Calculated properties

- CuPdSc2(001) (P4/mmm, tetragonal), outermost layer half a layer of Pd, subsurface Sc: r2SCAN vacuum work function 3.97 eV
- Ca5(BO3)3F (Cm), F vacancy: HSE06 (1+/0) thermodynamic transition level above the valence band edge 3.55 eV, (1+/0) thermodynamic transition level below the conduction band edge 2.49 eV, (0/1-) thermodynamic transition level above the valence band edge 5.11 eV, (0/1-) thermodynamic transition level below the conduction band edge 0.93 eV
- ordered zincblende GeSi, Ga diffusing interstitially, charge state +1: CCSD(T) embedded in RPA+ (remark: The region's orbitals weren't clearly set apart from the rest in both structures, so the two regions may not be alike; The program warned of embedding_orbital_count_uncertain) migration energy Em for 3D transport 1.36 eV
- Mo2O9Zn3 (P21/m, monoclinic), substitutional Cr on the Zn site (Cr_Zn), 2a site at x = 0, y = 0, z = 0, growth conditions giving the lowest defect formation energy: r2SCAN with HSE06 band edges (remark: further charges may be stable) defect formation energy at mid-gap 0.11 eV